DFT results

| formula | space group | system | functional | remark | result |
|---|---|---|---|---|---|
| TiV3C3 | R3m | +1.5% biaxial strain in the (0001) plane | r2SCAN+rVV10 | - | density of electronic states g(E) within roughly 0.2 eV on either side of the Fermi level 0.684 states/eV per atom |
| IrAgCu2Co4 | P3m1 | - | DFT (r2SCAN) | - | density of electronic states g(E) within roughly 0.2 eV on either side of the Fermi level 0.558 states/eV per atom; spin polarization near E_F -53.00 %; max. atomic spin moment m_s 2.033 Bohr magnetons |
| HfGaIr2 | Fm-3m, cubic | - | DFT (r2SCAN) | - | density of electronic states g(E) within roughly 0.2 eV on either side of the Fermi level 0.991 states/eV per atom; mean magnitude of the group velocity on the Fermi surface 2.736 10⁵ m/s |
| RhPd4Zn5 | P4/mmm, tetragonal | +1% axial strain in the [001] direction | DFT (r2SCAN) | - | density of electronic states g(E) within roughly 0.2 eV on either side of the Fermi level 0.270 states/eV per atom; E_strained − E_unstrained 0.598 meV/atom; uniaxial stress (tension positive) 1.353 GPa |
| La2Ir5PtCd | Cm, monoclinic | under an applied pressure of 20 GPa | vdW-DF-cx | - | density of electronic states g(E) within roughly 0.2 eV on either side of the Fermi level 0.876 states/eV per atom |
| MnFe5GeGa | Amm2, orthorhombic | +1.5% axial strain in the [010] direction | DFT (r2SCAN) | - | density of electronic states g(E) within roughly 0.2 eV on either side of the Fermi level 0.600 states/eV per atom; spin polarization near E_F -30.69 %; max. atomic spin moment m_s 2.751 Bohr magnetons |
| gray As | R-3m, rhombohedral | - | r2SCAN+D3(BJ) | doubtful: the k-mesh, or the interpolation on it, may be too coarse | density of electronic states g(E) within roughly 0.2 eV on either side of the Fermi level 0.079 states/eV per atom |
| YbPdAs | P-62m | at 6 GPa | TASK | doubtful: the pseudopotential, basis or grid may have caused an error | density of electronic states g(E) within roughly 0.2 eV on either side of the Fermi level 0.449 states/eV per atom |